According to r2SCAN+rVV10, PtSr2Ba2 (C2/m, monoclinic) has a bulk modulus of 13 GPa.
At the DFT-r2SCAN level, Al3In2RhLa3 (P-62m, hexagonal) shows a states at the Fermi level per eV per atom of its element (La 5d) of 0.67, a states at the Fermi level per eV per atom of its element (La 4f) of 0.059, a states at the Fermi level per eV per atom of its element (Rh 4d) of 0.39, a states at the Fermi level per eV per atom of its element (In 5s) of 0.012, a states at the Fermi level per eV per atom of its element (In 5p) of 0.41 and a states at the Fermi level per eV per atom of its element (Al 3p) of 0.48.
According to DFT-r2SCAN, BaNaP3O6N3H3 (C2/m, monoclinic) has a mean electron effective mass of 0.52 m_e.
At the DFT-r2SCAN level, the Mössbauer signal from 99Ru nuclei in Ru3YbB2 (P6/mmm, hexagonal) shows an isomer shift against Ru metal (Ru) of -0.16 mm/s, a quadrupole coupling (Ru) of 0.53 mm/s, a field gradient Vzz (Ru) of 6.79 ×10²¹ V/m² and a field gradient's asymmetry (Ru) of 0.93.
At the r2SCAN+rVV10 level, Ba2ZnAs2 (Ibam) shows a nearest neighbours (Zn–As) of 2.58 Å and a nearest neighbours (Ba–Zn) of 3.25 Å.
According to DFT-r2SCAN, Y2Ni2Zn15 (R-3m) has a volume of 15.0 Å³/atom.
According to DFT-r2SCAN, Pd6Ni2Fe (P-3, trigonal) has a site moments (Fe) of 3.42 μB, a site moments (Ni) of 1.12 μB and a site moments (Pd) of 0.28 μB.
According to r2SCAN+U, AgCoRhF6 (P312) has a hole mass (in the ab plane) of 7.3 m_e and a hole mass (along c) of 2.6 m_e.
According to DFT-HSE06, InCuTeS (I212121, orthorhombic) has a calculated band gap of 0.81 eV.
At the r2SCAN shifted to the HSE06 gap level, MgBi2PbO6 (R3, rhombohedral) shows an onset of direct absorption at 1 per μm of 3.69 eV, a calculated onset above band gap of 0.35 eV, an onset of direct absorption at 10 per μm of 3.69 eV, a direct absorption at 589 nm of 0.00 per μm and an efficiency of an ideal solar cell 0.5 μm thick by direct absorption of 0.5 %.
According to DFT-r2SCAN, Sn4CuPd3Ba2 (P-4m2, tetragonal) has a reflectance (450 nm) of 35 %, a reflectance (550 nm) of 61 %, a reflectance (633 nm) of 64 % and a reflectance (650 nm) of 65 %.
According to r2SCAN+rVV10, Na2SrCeCl8 (P2/m) has a quadrupole coupling size (Sr) of 71.7 MHz and a highest NQR line (Sr) of 11.7 MHz.
At the DFT-r2SCAN level, pyrite iron(II) disulfide (Pa-3, cubic) shows a bulk over shear modulus of 1.07, a longitudinal sound speed of 8.31 km/s, a transverse sound speed of 5.35 km/s, a mean sound speed of 5.88 km/s, a Debye temperature of 742 K and a minimum lattice thermal conductivity of 1.9 W/(m K). In the lab, FeS2 (Pa-3) shows a longitudinal speed of sound of 8.1 km/s (pyrite), a transverse speed of sound of 5.18 km/s (pyrite) and a Debye temperature of 645 K (calorimetric, from T^3 region of heat capacity).
At the r2SCAN shifted to the HSE06 gap level, strontium orthotellurate (Sr3TeO6) (P-1, triclinic) shows an onset of direct absorption at 1 per μm of 5.67 eV, a calculated onset above band gap of 0.55 eV, an onset of direct absorption at 10 per μm of 6.07 eV, a direct absorption at 589 nm of 0.00 per μm and an efficiency of an ideal solar cell 0.5 μm thick by direct absorption of 0.0 %.
At the DFT-r2SCAN level, the 193Ir Mössbauer spectrum of La6NiIr2 (P21/c) shows an isomer shift against Ir metal (Ir) of 3.08 mm/s.
According to DFT-r2SCAN, BaAg2Zn5 (Immm) has a width of hyperbolic range of 0.00 eV and a mean interband ε2 from 800 to 2500 nm of 50.